Task: estimate the TPSS result for Mo1 O6 W1 (space group P4mm, tetragonal) (remark: doubtful: it includes the strain energy of another functional's geometry).
Answer: mixing enthalpy with respect to P4/nmm WO₃ and P4/nmm MoO₃ 2.201 meV atom⁻¹